a collision-limit estimate on PBE0-D3(BJ) with Lindemann falloff gives the gas-phase reaction RhCl(PF3)2 → Rh(PF3)2 + Cl (remark: not checked against measurements) an upper bound on the rate constant as log10(k/s⁻¹), 300 °C, 100 Pa N₂ of -14.8.
HSE06-D3//r2SCAN+rVV10 gives RuCp2 adsorbed on α-cristobalite SiO2(101) with 2.4 OSiMe3 and 2.4 OH per nm² (coverage 0.61 per nm², intact) (remark: not checked against measurements; one of several forms of this termination) a binding energy to the surface (negative if bound) of -0.54 eV.
transition-state theory on optB88-vdW//r2SCAN+rVV10 (no better than guessing on published processes) predicts that the initial uptake of bis(2,4-dimethylpentadienyl)ruthenium with no inhibitor on H-terminated Si(100)-(2×1) (one H per dimer atom) vs. a-SiO₂ (4.1 OH/nm²) (precursor at 10 Pa) (remark: r2SCAN+rVV10 missed its lab check on sticking probabilities; first steps on ideal surfaces, not a film's selectivity; one patch of a glass that a learned potential made; the slab has a lower form; this approach missed its lab check on selectivity; uptake on H-terminated Si may be too low; uptake on SiO2 is rough) has a common logarithm of the H-terminated Si to SiO₂ uptake-rate ratio at T = 250 °C of -8.2 and a common logarithm of the H-terminated Si to SiO₂ uptake-rate ratio at T = 350 °C of -7.7.
scalar-relativistic CCSD(T) gives a free pair of neutral germanium and bromine atoms (lowest electronic state found, relative to the separate atoms) (remark: not checked against measurements) an interaction energy at a separation of 0.25 Å of 11332.4 eV, an interaction energy at a separation of 0.6 Å of 1016.4 eV, an interaction energy at a separation of 0.7 Å of 568.0 eV, an interaction energy at a separation of 0.8 Å of 325.7 eV, an interaction energy at a separation of 0.9 Å of 197.3 eV and an interaction energy at a separation of 1 Å of 124.9 eV.
r2SCAN+rVV10 predicts that a 2-atom Ir cluster on bare TiN(100) (lowest flat-lying form) has a shortest Ir-Ir bond length in the cluster of 2.55 Å, a distance to the nearest surface N atom of 1.92 Å, a net Bader charge of the cluster of -1.08 e, a m_s of the cluster (Hirshfeld, net) of 0.4 Bohr magnetons and a cluster adhesion energy referenced to the unrelaxed gas-phase cluster in its supported shape (positive means bound) of 6.98 eV.
rev-vdW-DF2 gives the reaction Co(acac)3(g) + AlH(CH3)2(g) → CoAl(s) + 11/5 CH2CCHCCH(g) + 6 CO(g) + 48/5 H2(g) (acac: acetylacetonate) (remark: this method missed its lab check, putting depositions too far uphill) an E_elec(products) − E_elec(reactants) of 18.14 eV, a free energy change of the reaction at 200 °C, 1 bar of each gas of 4.89 eV, a free energy change of the reaction at 300 °C, 1 bar of each gas of 2.64 eV and a free energy change of the reaction at 400 °C, 1 bar of each gas of 0.38 eV.
HSE06 ΔSCF on r2SCAN geometries predicts that a tellurium–oxygen defect pair (Te_Si–Oᵢ) in diamond cubic silicon (No. 227) (charge +2, atom: Te with 4 Si at 2.57 to 2.63 Å and 1 O at 3.04 Å, part of the defect) (remark: such values missed their lab check, which had only other elements; one k-point can split like atoms by about 0.3 eV) has a ΔE_B(Te 3d) relative to Te_Si (q = +2) of -0.16 eV.
harmonic transition-state theory on optB88-vdW//rev-vdW-DF2 predicts that C–F bond scission of adsorbed CF to C* and F* on Co(0001) (remark: the same calculation in rev-vdW-DF2 missed its lab check on barriers) has a base-10 logarithm of the forward reaction rate constant in s⁻¹ at 200 °C of 0.7, a base-10 logarithm of the forward reaction rate constant in s⁻¹ at 300 °C of 2.8, a base-10 logarithm of the forward reaction rate constant in s⁻¹ at 400 °C of 4.4 and a log10 k_b (s⁻¹ per site, unit coverages) at 300 °C of 0.6.